- GaN with 8.33% cation-site Y doping in the layered-hexagonal (h-BN-type) phase, layers held planar, ε_xx = ε_yy = 0% referred to the wurtzite phase's (0001) plane, one SQS realization, Ga₄₄Y₄N₄₈: r2SCAN+rVV10 (remark: not checked against measurements) lattice constant a 3.232 Å, lattice constant c 5.112 Å
- bare (0001) face of ruthenium, reaction [C6H15O3Si]* + Ru(EtCp)2 → EtCp* + [C6H15O3Si]Ru(EtCp)* (Ru(EtCp)2 = bis(ethylcyclopentadienyl)ruthenium) at a full inhibitor layer of trimethoxy(propyl)silane (bound by Si(nPr)(OMe)3 → SiC6H15O3* + ½ H2; 1.9 per nm²), A = 1.57 nm² per cell: r2SCAN+rVV10 (remark: not checked against measurements) reaction energy (from the separated reactants to the adsorbed products) 2.03 eV
- gaseous GaMe(hfac), name: (hexafluoroacetylacetonato)(methyl)gallium: ωB97M-V//ωB97X-D3(BJ) C 2p share of the orbital emptied by vertical ionization 68 %, O 2p share of the orbital emptied by vertical ionization 23 %, F 2p share of the orbital emptied by vertical ionization 5 %, root-mean-square radius of the orbital emptied by vertical ionization 1.9 Å
- the gas-phase ion-pair formation e⁻ + WH2Cl2 → WH2Cl⁺ + Cl⁻ + e⁻: ωB97M-V//ωB97X-D3(BJ) (remark: not checked against measurements) thermochemical threshold energy at 0 K 9.31 eV
- Rh_6/α-Al₂O₃(0001) (clean surface), minimum-energy configuration found, non-reacted with the surface: DFT-PBEsol (remark: the same calculation in r2SCAN+rVV10 missed its lab check; the flat form isn't level) binding energy per atom against isolated adatoms (positive if bound) 1.99 eV, energy to detach one atom as an isolated adatom 2.59 eV, energy per atom relative to the bulk metal 2.21 eV, binding energy per atom against free atoms (positive if bound) 4.46 eV, energy to split into adsorbed clusters of 4 and 2 atoms 3.40 eV, energy to split into adsorbed clusters of 3 and 3 atoms 4.47 eV
- Si-doped tetragonal HfO₂ (P42/nmc) with 12.5% of the cation sites substituted, unstressed, disorder represented by a single Hf₂₈Si₄O₆₄ quasirandom cell: DFT-r2SCAN (remark: the same calculation in r2SCAN+rVV10 missed its lab check; the monoclinic phase is strongly distorted; the tetragonal cell is distorted, and is tetragonal only on average) energy relative to the monoclinic phase 27.7 meV per formula unit
- reaction Rh(CH3C(O)CHC(CH2)O)(acac)* → Rh(acac)* + CH3C(O)CHC(CH2)O* on Rh(111) precovered with 2.5 I per nm², 1.57 nm² cell, acac: acetylacetonate: optB88-vdW//rev-vdW-DF2 (remark: the same calculation in rev-vdW-DF2 missed its lab check on clean surfaces' barriers; DFT didn't follow the whole path) activation barrier from the adsorbed reactant 1.39 eV, reverse activation barrier from the separately adsorbed products 0.89 eV
- reaction IrFCl(g) → IrF(g) + Cl(g): PBE0-D3(BJ)//ωB97X-D3(BJ) (remark: not checked against measurements; includes a large, rough spin-orbit shift) bond dissociation energy at 0 K 4.15 eV
- gas-phase dissociative electron attachment e⁻ + Si(OH)(OEt)3 → Si(OH)(OEt)2 + OEt⁻: PBE0-D3(BJ)//ωB97X-D3(BJ) (remark: not checked against measurements) thermochemical threshold energy at 0 K 3.54 eV
- CO adsorbed on H-terminated Si(111), with one H on each top Si atom, undissociated, 0.87 molecules/nm²: ωB97M-V//r2SCAN+rVV10 (remark: not checked against measurements) adsorption energy (negative if bound) -0.08 eV
- α-AlF₃ (11-20) surface, ligand transfer F* + Al(CH3)3 → CH3* + AlF(CH3)2, which hands CH3 to a top Al atom (originally bonded to 5 F), surface area of 1.39 nm² per cell: ωB97M-V//r2SCAN+rVV10 (remark: r2SCAN+rVV10 missed its lab check on barriers; a higher saddle may lie on the way) activation barrier (from the adsorbed state) 0.25 eV, transition-state energy (relative to the separated reactants) -1.73 eV, reverse barrier (from the adsorbed products) 0.42 eV, overall barrier (largest rise from any state to a later one, desorption included) 1.81 eV
- an O vacancy near the interface of amorphous HfO2 on amorphous SiO2, 5.4 Å into the amorphous SiO2 from interface 1, total charge 0, reaction: Si-Si + H2 → Si-H + H-Si: DFT-r2SCAN (remark: one path at one site in one model; the products have a lower arrangement; not checked against measurements) energy of the final state relative to the neutral site alone and H2 in the gas 1.50 eV
- Al,Ce-codoped polar orthorhombic (Pca2_1) HfO₂ with Al on 6.25% and Ce on 3.12% of the cation sites and compensating vacancies on 1.56% of the O sites, unstressed, disorder represented by a single Hf₂₉Al₂CeO₆₃ quasirandom cell: r2SCAN+rVV10 mean Bader charge of Al 2.60 e, mean Bader charge of Hf 2.73 e, mean Bader charge of Ce 2.37 e, mean Bader charge of O -1.37 e
- SiO2 (space group P3121), α-quartz structure, in tension along [10-10], other stresses relaxed: DFT-PBEsol (remark: the same calculation in r2SCAN missed its lab check; another distortion may set in much earlier; the crystal gives way abruptly) ideal tensile strength (first peak of the true stress) 64.3 GPa
- a-HfO₂ with an OH site density of 6.7 sites/nm², MoO2Cl2 adsorbed on a full inhibitor layer of acetic acid (bound by AcOH + OH* → C2H3O2* + H2O; 6.7 per nm²), 10 Pa gas pressure, 1.19 nm² cell: transition-state theory on rev-vdW-DF2//r2SCAN+rVV10 (remark: not checked against measurements; one patch of a glass that a learned potential made; with estimated vibrations) log10 of the equilibrium fractional coverage by the intact molecule, ignoring reactions (400 °C) -7.3
- aqueous [Pd(NH3)(OH)(H2O)2]⁺, square planar, singlet: B3LYP-D4/C-PCM with 12 explicit outer waters mean bond length from Pd to ammonia 2.024 Å, mean bond length from Pd to hydroxide 1.996 Å, mean bond length from Pd to water 2.091 Å, number of hydrogen bonds donated to the outer waters 8, number of hydrogen bonds accepted from the outer waters 5
- Zn substituting for one Al atom at a depth of 5.4 Å in Al-terminated Al₃Ti(110): rev-vdW-DF2 height of Zn above the clean surface's top atoms -5.37 Å, displacement of Zn from the lattice site 0.01 Å, distance from Zn to the nearest Al 2.68 Å, distance from Zn to the nearest Ti 2.87 Å, Bader charge of Zn -0.84 e, largest displacement of a host atom 0.04 Å
- Si adatom on NiSi(010) (MnP-type, Ni/Si-terminated), ideal bulk termination: DFT-r2SCAN (remark: not checked against measurements; its lowest form is Si on Ni's site plus Ni adatom; this ideal face wouldn't be stable in equilibrium) effective formation energy (against the bulk, stoichiometric crystal at 300 °C) -0.19 eV
- inward diffusion of O at the Al-terminated Al3Ta(110) surface, the most weakly bound atom of an adsorbed layer of 10.0 O atoms/nm² (7 per cell), with the others left on the surface, from its most stable site up to 2.15 Å deep to that 2.15 to 5 Å deep: RPBE + harmonic transition-state theory on rescaled rev-vdW-DF2 geometries and vibrations (remark: not checked against measurements; metastable, as a structure with another adatom moved lies over 1 eV lower) log10 of the rate constant in s⁻¹ (200 °C) -7.7, log10 of the rate constant in s⁻¹ (300 °C) -4.1, log10 of the rate constant in s⁻¹ (400 °C) -1.6
- SiH₃Br(a) → SiH₂Br(a) + H(a) on the Si-terminated (110) face of Mo₅Si₃: r2SCAN+rVV10//rev-vdW-DF2 (remark: the same calculation in rev-vdW-DF2 missed its lab check; the barrier may be too low, as DFT didn't follow the whole path; it probably has a faster way to split) activation barrier from the adsorbed reactant 0.00 eV, energy of the transition state relative to the gas-phase reactant -1.47 eV
- amorphous In-Ga oxide (In:Ga = 3:1), In atom (bonded to 5 O at 2.10 to 2.24 Å), defect-free, quenched sample 2: DFT-r2SCAN (remark: such values missed their lab check, which had only other elements; a learned potential made the glass) quadrupole coupling C_Q of ¹¹⁵In 270 MHz, field-gradient asymmetry η 0.48
- pseudomorphic W overlayer on Au(110), 2 ML: r2SCAN+rVV10 work function 4.03 eV, shortest distance from the first layer to substrate Au 2.87 Å, Bader charge per atom of the first layer 0.42 e, magnitude of the top layer's Hirshfeld spin moment per atom 0.00 μB, top layer's d-band centre relative to the Fermi level 0.33 eV
- F substituting for one Si atom at a depth of 2.5 Å in Si-terminated tetragonal MoSi₂(112): r2SCAN+rVV10 on rescaled rev-vdW-DF2 geometries (remark: the same calculation in rev-vdW-DF2 missed its lab check on pure metals) substitution energy (F taken from gaseous HF minus ½ H2, Si returned to solid Si) 3.27 eV, segregation energy (from the like site 4.4 Å deep, negative if this site is favored) -0.20 eV
- InGaZnO₄ in a low-density amorphous state at 5.24 g/cm³, Ga atom (with a share of the trapped electrons; neighbours O at 1.86, 1.88 and 1.88 Å; nearest metal In at 2.70 Å; 3.15 Å from the defect) at interstitial H (charge -1; as a hydroxyl; nearest metals In at 2.4 Å, In at 2.5 Å, Zn at 2.6 Å, Zn at 2.8 Å and Ga at 3.1 Å): DFT-r2SCAN (remark: not checked against measurements; a learned potential made the glass; metals trap two of the electrons, and in HSE06 such forms are almost never as stable as charge +1; includes a lasting rearrangement of the glass; without the cell's charged background, about 0.2 eV higher per unit of positive charge; with the core hole its sign may differ) initial-state Ga 1s binding-energy shift (relative to its element's mean in the defect-free film) -0.19 eV, initial-state Ga 1s binding-energy shift (relative to the same atom without the defect) 0.02 eV